Computed values

crystal  case  theory  remark  result
the reaction Al(acac)(CH3)2* → Al(acac)(CH3)* + CH3* on Ru(10-11)  acac: acetylacetonate  harmonic transition-state theory on rev-vdW-DF2  this method missed its lab check on barriers  log10 of the rate constant of the forward reaction in s⁻¹ at 200 °C 11.8; log10 of the rate constant of the forward reaction in s⁻¹ at 300 °C 12.0; log10 of the rate constant of the forward reaction in s⁻¹ at 400 °C 12.1; base-10 logarithm of the per-site reverse rate constant in s⁻¹ at 300 °C and unit coverages 6.0; log10 of the probability of reaction per surface impingement from the gas at 300 °C 0.0
the reaction SiCl2N(CH3)2* → N(CH3)2* + SiCl2* on Si-terminated HfSi(210) (axes b < c < a)  -  harmonic transition-state theory on RPBE//rev-vdW-DF2  -  log10 of the rate constant of the forward reaction in s⁻¹ at 200 °C 7.8; log10 of the rate constant of the forward reaction in s⁻¹ at 300 °C 8.8; log10 of the rate constant of the forward reaction in s⁻¹ at 400 °C 9.5; base-10 logarithm of the per-site reverse rate constant in s⁻¹ at 300 °C and unit coverages 9.1